| crystal | symmetry | case | method | remark | result |
|---|---|---|---|---|---|
| AlN | P6_3mc, hexagonal | ordered substitutional alloy with B occupying 1/2 of the Al sites, wurtzite structure, neutral AlBN2 cell of symmetry Cm, B fills whole (0001) planes, in shear on (10-10) along [-12-10], other stresses relaxed | GGA-PBEsol | the cell distorts with no load, and only one orientation of that was followed; B has broken a bond, so the cell is no longer wurtzite | true shear stress (at 1.4% shear strain) 1.23 GPa; true shear stress (at 3.5% shear strain) 2.83 GPa; true shear stress (at 7% shear strain) 4.79 GPa; true shear stress (at 10.5% shear strain) 5.91 GPa; true shear stress (at 12.2% shear strain) 6.15 GPa; true shear stress (at 14% shear strain) 6.19 GPa |
| BaTiO3 | P4mm, tetragonal | tetragonal perovskite structure, in shear on (010) along [101], other stresses relaxed | RPBE | in r2SCAN the structure is unstable, or nearly so, even before it's strained; the structure may change to another form before the highest stress | true shear stress (at 9.6% shear strain) 3.90 GPa; true shear stress (at 10.5% shear strain) 3.98 GPa; true shear stress (at 11.4% shear strain) 4.13 GPa; true shear stress (at 12.2% shear strain) 4.31 GPa; true shear stress (at 13.1% shear strain) 4.50 GPa; true shear stress (at 14% shear strain) 4.71 GPa |
| Fe | Im-3m | in shear on (112) along [11-1], other stresses relaxed | GGA-PBEsol | functionals differ widely for this metal | true shear stress (at 1.4% shear strain) 1.29 GPa; true shear stress (at 3.5% shear strain) 3.27 GPa; true shear stress (at 7% shear strain) 6.49 GPa; true shear stress (at 10.5% shear strain) 9.28 GPa; true shear stress (at 14% shear strain) 11.1 GPa; true shear stress (at 17.5% shear strain) 12.5 GPa |
| PtCoO2 | R-3m, rhombohedral | delafossite structure, in shear on (0001) along [01-10], other stresses relaxed | GGA-PBEsol | - | true shear stress (at 1.4% shear strain) 1.16 GPa; true shear stress (at 3.5% shear strain) 2.91 GPa; true shear stress (at 7% shear strain) 5.84 GPa; true shear stress (at 10.5% shear strain) 8.85 GPa; true shear stress (at 14% shear strain) 11.9 GPa; true shear stress (at 17.5% shear strain) 15.2 GPa |
| CdSe | P6_3mc, hexagonal | wurtzite structure, in shear on (10-10) along [-12-10], other stresses relaxed | RPBE | - | true shear stress (at 1.4% shear strain) 0.20 GPa; true shear stress (at 3.5% shear strain) 0.49 GPa; true shear stress (at 7% shear strain) 0.95 GPa; true shear stress (at 10.5% shear strain) 1.38 GPa; true shear stress (at 14% shear strain) 1.74 GPa; true shear stress (at 17.5% shear strain) 2.04 GPa |
| NiAl | Pm-3m | in shear on (001) along [100], other stresses relaxed | RPBE | - | true shear stress (at 1.4% shear strain) 1.53 GPa; true shear stress (at 3.5% shear strain) 3.83 GPa; true shear stress (at 7% shear strain) 7.57 GPa; true shear stress (at 10.5% shear strain) 11.0 GPa; true shear stress (at 14% shear strain) 13.8 GPa; true shear stress (at 17.5% shear strain) 16.1 GPa |
| Cu | Fm-3m | in shear on (111) along [1-10], other stresses relaxed | r²SCAN | - | true shear stress (at 1.4% shear strain) 0.52 GPa; true shear stress (at 3.5% shear strain) 1.26 GPa; true shear stress (at 7% shear strain) 2.24 GPa; true shear stress (at 10.5% shear strain) 2.76 GPa; true shear stress (at 12.2% shear strain) 2.82 GPa; true shear stress (at 14% shear strain) 2.77 GPa |
| TiO2 | I4_1/amd, tetragonal | anatase structure, in shear on (010) along [100], other stresses relaxed | r²SCAN | - | true shear stress (at 1.4% shear strain) 0.91 GPa; true shear stress (at 3.5% shear strain) 2.28 GPa; true shear stress (at 7% shear strain) 4.57 GPa; true shear stress (at 10.5% shear strain) 6.87 GPa; true shear stress (at 14% shear strain) 9.17 GPa |
| HfS2 | P-3m1, trigonal | 1T polytype, in shear on (0001) along [2-1-10], other stresses relaxed | rev-vdW-DF2 | the indices depend on the axes' setting, which may be turned 180° about c from the usual one | true shear stress (at 9.6% shear strain) 0.55 GPa; true shear stress (at 10.5% shear strain) 0.53 GPa; true shear stress (at 14% shear strain) 0.39 GPa |
| PtAl2 | Fm-3m, cubic | fluorite-type structure, in shear on (001) along [110], other stresses relaxed | GGA-PBEsol | past the first instability in r2SCAN | true shear stress (at 10.5% shear strain) 4.67 GPa; true shear stress (at 14% shear strain) 5.90 GPa; true shear stress (at 17.5% shear strain) 6.71 GPa; true shear stress (at 21% shear strain) 7.22 GPa; true shear stress (at 24.5% shear strain) 7.89 GPa; true shear stress (at 28% shear strain) 8.40 GPa |
| AlSb | F-43m | in shear on (111) along [11-2], other stresses relaxed | GGA-PBEsol | - | true shear stress (at 1.4% shear strain) 0.32 GPa; true shear stress (at 3.5% shear strain) 0.79 GPa; true shear stress (at 7% shear strain) 1.47 GPa; true shear stress (at 10.5% shear strain) 2.04 GPa; true shear stress (at 14% shear strain) 2.52 GPa; true shear stress (at 17.5% shear strain) 2.89 GPa |
| AlP | F-43m, cubic | in shear on (111) along [-1-12], other stresses relaxed | GGA-PBEsol | - | true shear stress (at 1.4% shear strain) 0.53 GPa; true shear stress (at 3.5% shear strain) 1.36 GPa; true shear stress (at 7% shear strain) 2.87 GPa; true shear stress (at 10.5% shear strain) 4.49 GPa; true shear stress (at 14% shear strain) 6.19 GPa; true shear stress (at 17.5% shear strain) 7.92 GPa |
| GaSb | F-43m, cubic | in shear on (111) along [1-10], other stresses relaxed | RPBE | - | true shear stress (at 1.4% shear strain) 0.33 GPa; true shear stress (at 3.5% shear strain) 0.82 GPa; true shear stress (at 7% shear strain) 1.59 GPa; true shear stress (at 10.5% shear strain) 2.30 GPa; true shear stress (at 14% shear strain) 2.92 GPa; true shear stress (at 17.5% shear strain) 3.37 GPa |
| CdTe | F-43m, cubic | in shear on (111) along [-1-12], other stresses relaxed | RPBE | past the first instability in r2SCAN | true shear stress (at 28% shear strain) 3.18 GPa; true shear stress (at 31.5% shear strain) 3.40 GPa; true shear stress (at 33.1% shear strain) 3.44 GPa; true shear stress (at 35% shear strain) 3.39 GPa |
| CdS | F-43m, cubic | in shear on (111) along [11-2], other stresses relaxed | r²SCAN | - | true shear stress (at 21% shear strain) 1.50 GPa; true shear stress (at 24.5% shear strain) 1.62 GPa; true shear stress (at 28% shear strain) 1.73 GPa; true shear stress (at 31.5% shear strain) 1.83 GPa; true shear stress (at 35% shear strain) 1.95 GPa; true shear stress (at 38.5% shear strain) 2.05 GPa |
| AuSn | P63/mmc | NiAs-type structure, in shear on (0001) along [1-100], other stresses relaxed | GGA-PBEsol | - | true shear stress (at 15.8% shear strain) 3.31 GPa; true shear stress (at 17.5% shear strain) 3.10 GPa |
| SiC | P6_3mc, hexagonal | wurtzite structure, in shear on (10-10) along [-12-10], other stresses relaxed | RPBE | - | true shear stress (at 1.4% shear strain) 2.70 GPa; true shear stress (at 3.5% shear strain) 6.73 GPa; true shear stress (at 7% shear strain) 13.2 GPa; true shear stress (at 10.5% shear strain) 19.2 GPa; true shear stress (at 14% shear strain) 24.6 GPa; true shear stress (at 17.5% shear strain) 29.1 GPa |
| Co | P63/mmc | in shear on (10-10) along [-12-10], other stresses relaxed | GGA-PBEsol | - | true shear stress (at 17.5% shear strain) 7.93 GPa |
| Ru | Fm-3m | under a constant hydrostatic tension of 2 GPa, in shear on (111) along [11-2], other stresses relaxed, stress and strain counted from the hydrostatic state | RPBE | - | true shear stress (at 1.4% shear strain) 1.88 GPa; true shear stress (at 3.5% shear strain) 4.63 GPa; true shear stress (at 7% shear strain) 9.30 GPa |
| Ni3Sn4 | C2/m, monoclinic | Ni3Sn4-type structure, axes b < c < a, β = 105°, in shear on (010) along [001], other stresses relaxed | r²SCAN | - | true shear stress (at 21% shear strain) 8.28 GPa; true shear stress (at 22.8% shear strain) 8.15 GPa; true shear stress (at 24.5% shear strain) 7.66 GPa |
| VN | Fm-3m, cubic | in shear on (001) along [110], other stresses relaxed | r²SCAN | in r2SCAN the structure is unstable, or nearly so, even before it's strained; run without spin, though a magnetic state lies lower at the highest stress | true shear stress (at 21% shear strain) 21.5 GPa; true shear stress (at 24.5% shear strain) 24.6 GPa; true shear stress (at 28% shear strain) 27.9 GPa; true shear stress (at 31.5% shear strain) 30.9 GPa; true shear stress (at 35% shear strain) 33.3 GPa; true shear stress (at 38.5% shear strain) 34.1 GPa |
| InP | P6_3mc, hexagonal | wurtzite structure, in shear on (10-10) along [-12-10], other stresses relaxed | r²SCAN | - | true shear stress (at 1.4% shear strain) 0.47 GPa; true shear stress (at 3.5% shear strain) 1.17 GPa; true shear stress (at 7% shear strain) 2.30 GPa; true shear stress (at 10.5% shear strain) 3.31 GPa; true shear stress (at 14% shear strain) 4.20 GPa; true shear stress (at 17.5% shear strain) 4.90 GPa |
| GaP | F-43m, cubic | in shear on (111) along [-1-12], other stresses relaxed | GGA-PBEsol | - | true shear stress (at 21% shear strain) 10.4 GPa; true shear stress (at 24.5% shear strain) 11.5 GPa; true shear stress (at 28% shear strain) 12.0 GPa; true shear stress (at 29.8% shear strain) 11.9 GPa; true shear stress (at 31.5% shear strain) 11.4 GPa |
| V2AlC | P6_3/mmc, hexagonal | MAX-phase structure, in shear on (0001) along [1-100], other stresses relaxed | r²SCAN | - | true shear stress (at 13.1% shear strain) 14.3 GPa; true shear stress (at 14% shear strain) 13.2 GPa |